Computed values

| Formula | System | Theory | Remark | Binding energy of the Mo 3d5/2 photoemission line (zero at the Fermi level, calibrated using one measured line) [eV] | Mo 3d5/2 binding energy shift relative to the substrate peak [eV] |
|---|---|---|---|---|---|
| Mo(110) with half a monolayer of O adsorbed at three-fold hollows in a (2×1) pattern | surface Mo atom (bonded to O and 10 Mo, and to C of the adsorbate; 1.1 Å below the adsorbate-free surface's top heavy atom; one of 2 alike) beside intact adsorbed hexafluorobutadiene, coverage 0.89 per nm² | PBEsol ΔSCF on r2SCAN+rVV10 geometries | its lab check passed, but had no case like this; a bond of the surface opens | 227.92 | 0.02 |